{"formula": "α-aluminium oxide", "case": "pair made of C incorporated on the Al sublattice and Ca incorporated on the Al sublattice, charge -3, spin 1/2, about C1 symmetry, nucleus: C with 2 O at 1.41 to 1.46 Å, 1 Al at 2.04 Å and 1 Ca at 2.75 Å, part of the defect and with the most spin", "xc": "r2SCAN on HSE06 geometries", "remark": "in a test radical the isotropic part was over 25% off the all-electron value", "isotropic ¹³C hyperfine coupling constant [MHz]": 376, "axial component b of the carbon-13 hyperfine tensor (A∥ = a + 2b) [MHz]": 87.0}
{"formula": "amorphous Ga-Zn oxide (Ga:Zn = 1:2)", "case": "O atom (bonded to 2 Ga and 2 Zn; 2.65 Å from the defect) at an O vacancy with one H 2.1 Å away (charge +1; as H on metal; the missing O was bonded to 3 Ga; the metals nearest to the vacant site are Ga at 1.9 Å, Ga at 2.2 Å, Ga at 2.4 Å, Zn at 2.6 Å and Zn at 2.7 Å)", "xc": "r²SCAN", "remark": "not checked against measurements; a learned potential made the glass; without the cell's charged background, about 0.2 eV higher per unit of positive charge; with the core hole its sign may differ", "O 1s XPS binding energy shift (initial-state approximation) referenced to the mean of all O sites in the defect-free film [eV]": 0.42, "change in the atom's initial-state O 1s binding energy on introducing the defect [eV]": 0.23}
{"formula": "the gas-phase dissociative ionization e⁻ + Hf(NMe2)(OH)3 → Hf(OH)3 + NMe2⁺ (rearranged) + 2 e⁻", "xc": "PBE0-D3(BJ)//ωB97X-D3(BJ)", "remark": "not checked against measurements", "thermodynamic threshold energy at 0 K [eV]": 9.70}
{"formula": "beta-Si3N4", "sg": "P63/m", "case": "C on Si's site next to Hf on Si's site, charge +1, spin 1/2, about C1 symmetry, nucleus: Si with 4 N at 1.70 to 1.77 Å, 3.28 Å from the atom with the most spin", "xc": "HSE", "remark": "the isotropic part lacks core polarization", "isotropic ²⁹Si hyperfine parameter A_iso [MHz]": 4.74, "²⁹Si anisotropic HFCC A_aniso (A∥ = A_iso + 2A_aniso) [MHz]": -0.69}
{"formula": "4H-SiC(11-20)/SiO2 interface structure", "case": "C atom (bonded to 1 C at 1.58 Å and 3 Si at 1.89 to 1.96 Å; 1.7 Å from the defect's centre; 3.7 Å into the 4H-SiC from the interface) at a Si vacancy (charge -1; spin moment 1 μB; 2.2 Å into the 4H-SiC from the interface) in a stack", "xc": "HSE06 ΔSCF", "remark": "atoms' shifts narrowly missed their lab check; one small model of the interface; the mean of any spin-split line; includes a wider rearrangement of the stack; atoms move off their sites", "C 1s core-level shift relative to the mean binding energy inside defect-free 4H-SiC [eV]": 0.46}
{"formula": "clean Mo(110)", "case": "band of the rock of CH3 bonded to Si (mixed with the rock of CH3 bonded to Mo and Si; the higher in wavenumber of 2 such; one mode per cell) at the reacting site before the step Cl* + SiMe3* → SiMe3Cl (earlier: SiMe3Cl dissociates at its bond to Cl), 1.1 nm² supercell", "xc": "r2SCAN+rVV10", "remark": "such values missed their lab check in r2SCAN+rVV10", "ω_harm [1/cm]": 817, "harmonic vibrational frequency upon H-to-D isotopic substitution [1/cm]": 657}
{"formula": "Mn replacing Si at the Ta-terminated WC-type TaN(0001)/C54 TiSi2(001) coincidence interface", "case": "substituting on the most open Si site, one solute atom per 1.38 nm², matched at 7:19 surface cells, rotated by 4.2°, TaN strained by -1.2% and -1.8%, with a the shortest axis and c the longest", "xc": "r²SCAN", "remark": "not checked against measurements; an idealized interface, with no sites tried inside the TaN; may depend strongly on the coverage; the host has moments that may be an artifact", "segregation energy relative to a substitutional site in bulk TiSi2 (negative = favorable segregation) [eV]": -0.70}
{"formula": "aqueous cleavage of the Si-C bond of SiH-CH2 at a corner of the cage Si4(CH2)6, whose other corners bear H (a cluster model of SiC) by acid hydrolysis with H3O⁺", "case": "dissociative route in 1 M etchant with 3 extra explicit solvent waters", "xc": "r2SCAN-D4/SMD//B3LYP-D4", "remark": "this method missed its lab check; the change with temperature is unreliable; probably too high, as the hydronium must stay beside the bond", "log10 k (Eyring, per bond, k in s⁻¹, 80 °C, 1 M etchant)": -13.8, "log10 k (Eyring, per bond, k in s⁻¹, 160 °C, 1 M etchant)": -10.4}
{"formula": "bond-breaking step that turns adsorbed HfH(NH)F into adsorbed HfH(NH) plus fluorine adatom on Hf/N-terminated HfN(100)", "xc": "r2SCAN+rVV10//rev-vdW-DF2", "remark": "the same calculation in rev-vdW-DF2 missed its lab check", "reaction barrier measured from the adsorbed reactant [eV]": 1.22}
{"formula": "am-HfO2 with a surface F concentration of 6.7 at./nm²", "case": "surface F atom (bonded to Hf; accepting an H bond from O; 1.7 Å below the adsorbate-free surface's top heavy atom) beside intact adsorbed H2O2, adsorbate coverage of 0.84 per nm²", "xc": "r2SCAN+rVV10", "remark": "one small patch, and a learned potential made the glass; the surface is metastable, as it has a lower form; a bond of the surface opens", "d(F–Hf) [Å]": 2.01, "H···acceptor distance of the hydrogen bond accepted from O [Å]": 1.64}
{"formula": "amorphous In-Ga-Zn oxide (In:Ga:Zn = 3:1:1)", "case": "H atom (of a hydroxyl; nearest O at 1.031 and 1.44 Å; its O has Zn at 2.01 Å (which has 4 O), Zn at 2.13 Å (4 O), In at 2.28 Å (5 O)) at interstitial H (charge -1; as a hydroxyl; nearest metals Zn at 2.3 Å, In at 2.5 Å, Zn at 2.5 Å, In at 2.7 Å and In at 3.0 Å)", "xc": "LAK on r2SCAN geometries", "remark": "such values missed their lab check, which had only other elements; a learned potential made the glass; metals trap two of the electrons, and in HSE06 such forms are almost never as stable as charge +1", "²H quadrupolar coupling constant (C_Q) [MHz]": 0.127, "EFG asymmetry parameter η": 0.13}
{"formula": "Ag_6/SiO2(101) (α-cristobalite, 2.4 OSiMe3 nm⁻², 2.4 OH nm⁻²)", "case": "lowest-energy isomer identified, without surface reaction", "xc": "r2SCAN+rVV10", "remark": "this method missed its lab check; may include a change of the surface itself; an atom lies within the surface", "energy per atom above the bulk-metal reference [eV]": 1.35, "cluster binding energy per atom with respect to atoms in vacuum (> 0 if bound) [eV]": 1.82, "binding energy relative to separate adsorbed clusters of 4 and 2 atoms (positive if bound) [eV]": 1.57, "binding energy relative to separate adsorbed clusters of 3 and 3 atoms (positive if bound) [eV]": 2.42}
{"formula": "transition state of the gas-phase protolysis Pt(MeCp)(CH3)3 + CH3CH2OH → Pt(CH3CH2O)(CH3)3 + MeCpH", "case": "singlet path; MeCpH: 1-methylcyclopentadiene", "xc": "ωB97X-D3(BJ)", "H···C separation in the nascent bond [Å]": 1.23, "BO_Mayer(H–C) of the forming bond": 0.66}
{"formula": "clean Cu(111)", "case": "F atom (in F5Mo; bonded to Mo, and to Cu of the surface; F-Mo 2.04 Å, F-surface Cu 2.09 Å; one of 2 alike) of the adsorbed product of the step MoF6 → MoF5* + F*, adsorbate coverage of 1.14 per nm²", "xc": "r2SCAN ΔSCF on r2SCAN+rVV10 geometries", "remark": "not checked against measurements; may be in another magnetic state; the product may have lower forms", "F 1s BE shift (after adding the work function of the surface without adsorbates, reference: F attached to Mo in MoF6 vapor) [eV]": -5.58, "F 1s BE shift, initial-state part (adsorbate-free surface WF added, reference: F bonded to Mo in gas-phase MoF6) [eV]": -1.92, "electronic relaxation part of the work-function-corrected fluorine 1s XPS shift vs. F attached to Mo in MoF6 vapour (Φ of the adsorbate-free surface added) [eV]": -3.66}
{"formula": "Si0.5Ge0.5 grown pseudomorphically on Si(001)", "case": "Si atom (bonded to 3 Si at 2.35 to 2.48 Å; 2.1 Å from the defect's centre; 2.4 Å into the Si from the interface) at a Si vacancy (charge 0; 3.4 Å into the Si from the interface) in a stack", "xc": "PBEsol ΔSCF on HSE06 geometries", "remark": "atoms' shifts narrowly missed their lab check; one small model of the interface; the frozen core made Si's shifts 12% too large in test molecules", "Si 2p core-level shift relative to the same atom in the defect-free structure [eV]": -0.12, "Si 2p core-level shift in the initial-state approximation, with respect to the same atom in the absence of the defect [eV]": 0.36, "core-hole screening contribution to the Si 2p shift with respect to the same atom in the absence of the defect [eV]": -0.48}
{"formula": "bare TiO2 anatase (101) surface", "case": "O atom (bonded to H and C, and to Ti of the surface) of intact adsorbed EtOH, adsorbate coverage of 0.86 per nm²", "xc": "r2SCAN on r2SCAN+rVV10 geometries", "ground-state q_Bader(O) [e]": -1.21, "Bader charge on O in the core-hole state, including the charge of the hole [e]": -0.75, "ΔN_Bader of the adsorbate (core-hole state minus ground state, overestimates charge transfer)": 0.15}